compound; space group; case; method; remark; result
orthorhombic NbRu₃O₈; Cmmm; -; SCAN; -; electronic density of states near the Fermi level (within about 0.4 eV) 0.513 states/eV per atom
monoclinic In₄Al₂N₃P₃; Cm; -; DFT-LDA; -; electronic density of states near the Fermi level (within about 0.4 eV) 0.108 states/eV per atom
monoclinic HfTi₅N₆; C2/m; under uniaxial strain of -1.6% in the [100] direction; AM05; -; electronic density of states near the Fermi level (within about 0.4 eV) 0.387 states/eV per atom
NaInFe4O8; F-43m; -; DFT (PBEsol); "not the ground state; doubtful: the average over energy may be far from the value at the Fermi level itself, and can even change the other way"; "electronic density of states near the Fermi level (within about 0.4 eV) 0.832 states/eV per atom; spin polarization near the Fermi level -6.26 %"
orthorhombic Ba₂FeNbO₆ (BFN); Amm2; magnetic ordering: ferromagnetic; DFT (PBE); -; "electronic density of states near the Fermi level (within about 0.4 eV) 0.195 states/eV per atom; spin polarization near the Fermi level -44.28 %; maximum local spin moment 3.369 μ_B"
hexagonal Co₂Al₅; P6₃/mmc; (0001) plane strained biaxially by -3%; DFT (PBEsol); -; "electronic density of states near the Fermi level (within about 0.4 eV) 0.265 states/eV per atom; elastic strain energy 23.78 meV/atom; average in-plane normal stress (+ tensile, − compressive) -9.885 GPa"
orthorhombic V₂PBr; Amm2; under 2.5 GPa pressure; vdW-DF; -; "electronic density of states near the Fermi level (within about 0.4 eV) 0.687 states/eV per atom; spin polarization near the Fermi level 16.29 %; maximum local spin moment 1.037 μ_B"
cubic Mo₄GaSe₈; -; -; r2SCAN meta-GGA; doubtful; "electronic density of states near the Fermi level (within about 0.4 eV) 0.353 states/eV per atom; spin polarization near the Fermi level -43.65 %"
B3N2As; P-6m2; on the lattice of B3N2P; rev-vdW-DF2; -; electronic density of states near the Fermi level (within about 0.4 eV) 0.178 states/eV per atom
rhombohedral In₅Ga₂Sb₇; R3m; -; DFT (PBEsol); doubtful; electronic density of states near the Fermi level (within about 0.4 eV) 0.053 states/eV per atom
NiO (nickel(II) oxide); -; 2D sheet; r2SCAN meta-GGA; -; "electronic density of states near the Fermi level (within about 0.4 eV) 0.580 states/eV per atom; spin polarization near the Fermi level -54.95 %; maximum local spin moment 1.187 μ_B"
tetragonal LiFeAs (lithium iron arsenide); P4/nmm; in the MnFeAs lattice; DFT (PBEsol); -; "electronic density of states near the Fermi level (within about 0.4 eV) 0.586 states/eV per atom; maximum local spin moment 0.390 μ_B"
monoclinic Hf₂CN; Pm; sheared by +1.2% between the [001] and [100] axes; DFT (PBE); -; "electronic density of states near the Fermi level (within about 0.4 eV) 0.224 states/eV per atom; elastic strain energy 1.066 meV/atom; stress in shear 2.285 GPa"
tetragonal NiPtAg₂Ru₄; P4/mmm; in the NiPtAg₂Cu₄ lattice; DFT (PBEsol); -; electronic density of states near the Fermi level (within about 0.4 eV) 1.271 states/eV per atom
trigonal Re₄S₂SeTe₅; P3m1; -; rev-vdW-DF2; -; electronic density of states near the Fermi level (within about 0.4 eV) 0.785 states/eV per atom
CuCo2S4; Fd-3m; -; DFT-LDA; -; electronic density of states near the Fermi level (within about 0.4 eV) 0.433 states/eV per atom
monoclinic Fe₂Co₃PtNi₆; Pm; (010) plane strained biaxially by -2%; optB88-vdW; -; "electronic density of states near the Fermi level (within about 0.4 eV) 1.069 states/eV per atom; spin polarization near the Fermi level -47.91 %; maximum local spin moment 2.754 μ_B"
monoclinic HfNbV₂Se₈; P2/m; -; SCAN; doubtful: the cells may differ in a second way, such as a distortion that only some of them made, so their differences needn't come from the stated change; "electronic density of states near the Fermi level (within about 0.4 eV) 0.354 states/eV per atom; spin polarization near the Fermi level 64.47 %; maximum local spin moment 1.625 μ_B"
monoclinic NbPt₃S₆Se₂; P2/m; under 4 GPa pressure; DFT (PBE); doubtful; electronic density of states near the Fermi level (within about 0.4 eV) 0.365 states/eV per atom
L10 IrV; -; -; DFT (PBEsol); -; electronic density of states near the Fermi level (within about 0.4 eV) 1.056 states/eV per atom
tetragonal Cu₂Cd₃Sn₃O₈; P4mm; -; optB88-vdW; -; "electronic density of states near the Fermi level (within about 0.4 eV) 0.265 states/eV per atom; maximum local spin moment 0.000 μ_B"
monoclinic PbSiCSn; Cm; -; DFT (PBE); -; electronic density of states near the Fermi level (within about 0.4 eV) 0.333 states/eV per atom
tetragonal Ni₁₁Ge₂Te₄; P4mm; under 8 GPa pressure; DFT-LDA; -; electronic density of states near the Fermi level (within about 0.4 eV) 0.657 states/eV per atom
TiMoSe2Te2; Pm; -; revTPSS; -; electronic density of states near the Fermi level (within about 0.4 eV) 0.628 states/eV per atom
Sn3ReS8; P-6m2; -; WC; -; electronic density of states near the Fermi level (within about 0.4 eV) 0.221 states/eV per atom
orthorhombic TiVO₄; Pnc2; (100) plane strained biaxially by -1.2%; DFT (PBE); -; "electronic density of states near the Fermi level (within about 0.4 eV) 0.406 states/eV per atom; spin polarization near the Fermi level 97.42 %; maximum local spin moment 1.084 μ_B"
violarite (FeNi2S4); Fd-3m; -1.5% biaxial strain in the (111) plane; DFT (PBEsol); -; "electronic density of states near the Fermi level (within about 0.4 eV) 0.529 states/eV per atom; elastic strain energy 4.154 meV/atom; average in-plane normal stress (+ tensile, − compressive) -2.979 GPa"
L10 PdFe; P4/mmm; spins alternating (110) planes; DFT (PBEsol); doubtful; electronic density of states near the Fermi level (within about 0.4 eV) 1.649 states/eV per atom
tetragonal VSi₅C₆; P4̄m2; ε = +2.25% along [001], all other strain components zero; GFN1-xTB (tight binding); -; "electronic density of states near the Fermi level (within about 0.4 eV) 0.395 states/eV per atom; elastic strain energy 4.376 meV/atom; uniaxial tensile stress (negative in compression) 5.340 GPa"
tetragonal RuCo₂NiSi₈; P4/mmm; under 6 GPa pressure; DFT (PBE); -; electronic density of states near the Fermi level (within about 0.4 eV) 0.342 states/eV per atom
orthorhombic Ta₄NiAl₁₁; C222; -; DFT (PBE); -; electronic density of states near the Fermi level (within about 0.4 eV) 0.372 states/eV per atom
β-silver(I) telluride; -; (010) plane strained biaxially by +1.6%; DFT (PBE); doubtful; electronic density of states near the Fermi level (within about 0.4 eV) 0.084 states/eV per atom